First-principles data

Compound & System & Functional & Remark & Removal energy (at the easiest site found, with any ligands taken from the surface) [eV] \\
\hline
I-covered Rh(111) at a coverage of 5.4 I atoms/nm², starting from the clean surface & removal of one surface atom as RhI3(g), 0.75 nm² cell & RPBE//r2SCAN+rVV10 & not checked against measurements; an upper bound; r2SCAN+rVV10's magnetism here may be an artefact & 5.93 \\
Si0.5Ge0.5(100)-(2×1), with one H on each dimer atom, after adsorbing 6.5 O per nm² & removal of one surface atom as Ge(g), 1.23 nm² cell & RPBE//r2SCAN+rVV10 & not checked against measurements; a rebuilt layer, which a real surface needn't reach; an upper bound; one random arrangement of the alloy & 5.11 \\
initially bare anatase TiO2(001), after replacing 7.0 O per nm² by 2 Cl each & removal of one surface atom as TiCl4(g), 1.28 nm² cell & rev-vdW-DF2//r2SCAN+rVV10 & not checked against measurements; a rebuilt layer, which a real surface needn't reach; an upper bound; the starting surface has a lower form & 2.14 \\
initially bare GaAs(110), after adsorbing 0.7 O per nm² & removal of one surface atom as GaO(g), 1.35 nm² cell & rev-vdW-DF2//r2SCAN+rVV10 & not checked against measurements; a rebuilt layer, which a real surface needn't reach; an upper bound & 5.89 \\
restructured bare (001) surface of monoclinic ZrO2 following uptake of 2.8 HBr per nm² & removal of one surface atom as H2O(g), 1.07 nm² cell & HSE06//r2SCAN+rVV10 & not checked against measurements; a rebuilt layer, which a real surface needn't reach; an upper bound & 1.68 \\
4H-SiC(0001), with one H on each top Si atom, after adsorbing 3.1 HCl per nm² & removal of one surface atom as SiCl(g), 0.98 nm² cell & r2SCAN+rVV10 & not checked against measurements; a rebuilt layer, which a real surface needn't reach; an upper bound; on the hexagonally stacked one of this polytype's two terraces & 9.09 \\
a-Si2N2O surface with 1.7 NH2, 3.4 OH and 3.4 NH per nm², after 6.8 HCl per nm² have adsorbed & removal of one surface atom as NH3(g), 1.18 nm² cell & RPBE//r2SCAN+rVV10 & not checked against measurements; a rebuilt layer, which a real surface needn't reach; an upper bound; one patch of a glass that a learned potential made; the starting surface has a lower form & 1.16 \\
O-covered Pd(111) at a coverage of 5.1 O atoms/nm², starting from the clean surface & removal of one surface atom as PdO(g), 0.79 nm² cell & rev-vdW-DF2//r2SCAN+rVV10 & not checked against measurements; a rebuilt layer, which a real surface needn't reach; an upper bound; its electronic state is in doubt; r2SCAN+rVV10's magnetism here may be an artefact & 5.62 \\
initially clean ZrN(100) with 9.5 nm⁻² of N replaced, each by 2 O & removal of one surface atom as NO(g), 0.84 nm² cell & r2SCAN+rVV10 & not checked against measurements; a rebuilt layer, which a real surface needn't reach; an upper bound; the slab may be too thin & 11.72 \\
S-covered Mo(211) at a coverage of 2.1 S atoms/nm², starting from the clean surface & removal of one surface atom as Mo(g), 0.97 nm² cell & r2SCAN+rVV10 & not checked against measurements; an upper bound; r2SCAN+rVV10's magnetism here may be an artefact & 6.83 \\
clean (2×2) adatom-reconstructed Si(111) surface, with rest atoms, after uptake of 11.7 Cl atoms/nm² & removal of one surface atom as SiCl3(g), 1.53 nm² cell & r2SCAN+rVV10 & not checked against measurements; a rebuilt layer, which a real surface needn't reach; an upper bound & 1.86 \\
initially bare cubic TaN(100), after replacing 2.6 N per nm² by 3 F each & removal of one surface atom as NF3(g), 0.77 nm² cell & rev-vdW-DF2//r2SCAN+rVV10 & not checked against measurements; an upper bound; r2SCAN+rVV10's magnetism here may be an artefact; the starting surface has a lower form & 13.42 \\